compound & case & method & remark & result \\
\hline
a bilayer of WSSe (Se-W-S from the bottom) on WSe2 in AbA AbA stacking & sites lettered from the bottom, anions in capitals, strained to a common lattice & optB86b-vdW & not checked against measurements & electrostatic potential step (vacuum above minus below) -710.5 mV \\
a 5-layer stack of WS2 in AbA BcB AbA BaB CbC stacking & sites lettered from the bottom, anions in capitals & HSE06-D3(BJ) on r2SCAN+rVV10 geometries & not checked against measurements & electrostatic potential step (vacuum above minus below) 49.5 mV; out-of-plane 2D polarization (positive upward) 0.438 pC/m \\
a 4-layer stack of H-MoTe2 in AbA BcB CbC BaB stacking & sites lettered from the bottom, anions in capitals & HSE06-D3(BJ) on r2SCAN+rVV10 geometries & not checked against measurements & electrostatic potential step (vacuum above minus below) -104.2 mV; out-of-plane 2D polarization (positive upward) -0.923 pC/m \\
bilayer of WSSe (Se-W-S from the bottom) on MoSSe (Se-Mo-S from the bottom) in AbA AcA stacking & stacking listed bottom to top, anions in uppercase, layers strained to a common in-plane lattice constant & optB86b-vdW & not checked against measurements & electrostatic potential step (vacuum above minus below) -1402.0 mV \\
3-layer MoS$_2$ with AbA CaC AcA stacking & stacking sequence read from the bottom up, capital letters denote anions & HSE06-D3(BJ) on r2SCAN+rVV10 geometries & not checked against measurements & electrostatic potential step (vacuum above minus below) 50.8 mV; out-of-plane 2D polarization (positive upward) 0.450 pC/m \\